Calculated properties

At the rev-vdW-DF2 level, the surface reaction RhF6* → RhF5* + F* over MnP-structured RhSi(011), Si-terminated, axes b < a < c, with a preadsorbed Cl density of 7.6 per nm² (lateral cell area: 1.58 nm²) (remark: this method missed its lab check on clean surfaces' barriers; the layer rearranges into a higher form than its reference, and a lower one may exist; any barrier to entering the layer is left out) shows a transition-state energy relative to the gas-phase reactant of -4.23 eV.

At the HISS level, an In–vacancy defect pair (In_Ga–V_Ga) in GaN (N↑ − N↓ equivalent to 1 μB at q = -2 and 0 μB at q = -3) shows a generalised configuration coordinate offset ΔQ between the -2 and -3 charge states of 1.72 amu^½ Å and a largest single-atom relaxation between charge states -2 and -3 of 0.09 angstrom.

According to rev-vdW-DF2, the reaction Rh(cod)(Cp)* → Rh(cyclo[CH2CH2CHCHCH2CHCHCH])(Cp)* + H* on Rh(111) precovered with 7.6 O per nm² (1.57 nm² cell, cod: 1,5-cyclooctadiene) (remark: this method missed its lab check on clean surfaces' barriers; the layer rearranges into a higher form than its reference, and a lower one may exist; the layer has a lower arrangement that the search missed; the search may have missed a lower arrangement of the layer) has a forward activation barrier from the adsorbed reactant of 0.85 eV.

At the r2SCAN+rVV10 level, a surface O atom (bonded to H and 2 Al, and to Al of the adsorbate; donating 2 H bonds to O; level with the adsorbate-free surface's top heavy atom; one of 2 alike) beside the adsorbed product of the step O-AlMe2* → O-Al(CH2)* + CH4 (earlier: AlMe3 monomer binds at O-H and loses Me as CH4) on hydroxyl-terminated α-Al2O3(0001) at a bridging OH coverage of 15.3 nm⁻² (0.73 nm⁻² coverage) (remark: the product may have lower forms) shows a r(O-H) of 0.98 angstrom, a smallest bonded O–Al distance of 1.84 angstrom, a maximum O–Al bond length of 2.11 angstrom, an O–Al(ads) bond length of 1.90 angstrom and a r(H···O) of the shortest donated H-bond of 1.98 angstrom.

At the DFT-LDA level, Hf0.25Zr0.75O2 (polar orthorhombic Pca2₁) doped with Mg on 3.12% of the cation sublattice and charge-balanced by vacancies on 1.56% of O sites (stress-free cell, one SQS of composition Zr24Hf7MgO63, uniform +P to -P reversal, polar ↔ spacer layers) (remark: not checked against measurements) shows a polarization switching barrier of 44.5 meV per formula unit, an energy offset of the reversed-polarization state from the starting state, without dopant migration of 20.5 meV per formula unit and a half the switched polarization along c of 52.5 μC/cm2.

According to HSE06-D3(BJ)//r2SCAN+rVV10 with a ωB97M-V cluster correction, the etch step (*NH)SiF2(CH3) + HF(g) + NH3(g) → *NH2 + NH3(g) + SiF3(CH3)(g) (HF breaking the last Si-N back bond, with NH3 as the proton's relay) on α-cristobalite SiO2(101) with 4.9 single silanols per nm² (1.63 nm² cell) (remark: not checked against measurements) has an overall reaction energy (isolated reactants to isolated products) of -0.42 eV and a reaction energy ΔEr (free reactants to adsorbed products, desorption excluded) of -1.24 eV.

At the r2SCAN ΔSCF on r2SCAN+rVV10 geometries level, an N atom (in C8H25N4Sn; bonded to 2 C and Sn; accepting an H bond from O) of reacted Sn(NMe2)4 (turned into C8H25N4Sn (with H from the slab, on Hf and O)) on hydroxylated monoclinic HfO2(001), with 7.6 bridging OH per nm² (coverage 0.95 per nm²) (remark: its lab check passed, but had no case like this; other products may be lower) shows a N 1s core-level binding energy (CLBE, from the surface's pre-adsorption vacuum level, aligned to one measured peak) of 403.31 eV.

According to RPBE//rev-vdW-DF2, CH3CH2OH* dissociation to CH3CHOH* and H* on the Ir(111) surface at a Cp precoverage of 1.9 nm⁻² (lateral cell area: 1.61 nm²) (remark: the layer has a lower arrangement that the search missed; the reactant is unbound in this method, so this means little) has a forward activation barrier from the adsorbed reactant of 0.70 eV.

According to RPBE, missing O atom near the interface of amorphous Al2O3 with amorphous SiO2 (2.6 Å into the amorphous Al2O3 from interface 1, total charge 0, reaction: the O vacancy + H2 → 2 H on its cations) (remark: one path at one site in one model; not checked against measurements) has an energy of the initial state with respect to the neutral site plus free H2 of 1.39 eV, an ETS relative to neutral site + H2(g) of 1.65 eV and a FS energy referenced to the separated reactants, neutral site and gas-phase H2 of -0.38 eV.

According to RPBE + defect scattering theory, an O–vacancy defect pair (O_i–V_Al) in NbAl3 (I4/mmm, #139) (empty 2b Al site, TiAl3-type (D0_22) structure) (remark: not checked against measurements; only the initial slope, as a whole at.% may add far less) has a direction-averaged residual resistivity per atomic percent in the dilute limit of 478 μΩ cm per at.%.

At the DD-PBE0 on HSE06 geometries level, a Ga–N defect pair (Ga_Ge–N_Ge) in Ge (at the measured lattice, charge -1, spin 1/2, about C3v symmetry, nucleus: Ge with 4 Ge at 2.45 to 2.48 Å, 4.21 Å from the atom with the most spin, mean of 6 alike) (remark: the cell is far too small for this state; sensitive to the k-mesh) shows a ∫(ρ↑ − ρ↓) dV over the atom's Voronoi cell of 0.015 electrons.

According to PBEsol ΔSCF on r2SCAN+rVV10 geometries, a C atom (bonded to 3 H and N; C-N 1.50 Å) of intact adsorbed Ta(NMe2)5 on bare β-Si3N4(0001) (coverage 0.67 per nm²) (remark: its lab check passed, but had no case like this; the surface is metastable, as it has a lower form; at best metastable, as a reacted form is lower) has a C 1s core-level binding energy (CLBE, from the surface's pre-adsorption vacuum level, aligned to one measured peak) of 290.38 eV.